Simulation summary

Crystal	Space group	System	Functional	Remark	Result
CoNi3Cu3	I4mm	-	r²SCAN	-	net magnetic moment μ 0.53 μ_B/atom
MoRhNi2	P4/mmm	-	r2SCAN+SOC	-	density of states within about 0.2 eV of the Fermi energy 0.857 states/eV per atom; highest spin moment of any atom 0.648 Bohr magnetons; largest orbital moment magnitude on any atom 0.025 Bohr magnetons
NiV2Ge2	C2/m	-	SevenNet-l3i5 (machine-learned potential)	-	lowest q = 0 optical phonon frequency ν_opt (minus sign if imaginary) 81.86 cm^-1
Sn2MoSe2Te4	P3m1	-	rev-vdW-DF2	-	V/N 26.7 Å3/atom
Cs2PdO2	Immm	-	r²SCAN	-	cell parameter a 3.328 angstrom; unit-cell edge length b 6.371 angstrom; c-axis length 9.652 angstrom; ρ 6.560 g/cm3; average distance from each atom to its closest neighbor 2.490 angstrom
IrPt	I41/amd	-	vdW-DF2	-	calculated bandgap 0.00 eV
CsAsH	C2/m	-	GGA-PBEsol	-	S-wave velocity of the polycrystalline material 1.244 km s⁻¹; θD from elastic constants 136.4 K
TiMn2Ga5	I4/mmm	-	optB88-vdW	doubtful: it includes the strain energy of another functional's geometry	formation enthalpy -0.18 eV/atom
FrRb2TaTe4	I-42m	I-42m order	HSE	-	V/N 47.0 Å3/atom
C18H10Cl2	P-1	-	HISS	-	calculated direct band gap 1.957 eV; hole effective mass (harmonic mean over directions) 3.305 m₀
Sr2PtHg	R3m	-	HSE	-	density of states within about 0.2 eV of the Fermi energy 0.508 states/eV per atom
PbNbS3	Pm-3m	-	GGA-PBEsol	-	density of states within about 0.2 eV of the Fermi energy 0.374 states/eV per atom; modulus of rigidity (Hill average) 23.68 GPa; Hill-averaged Young's modulus 65.70 GPa; elastic stiffness constant C11 159.6 GPa; elastic stiffness constant C12 66.04 GPa; elastic stiffness constant C44 14.45 GPa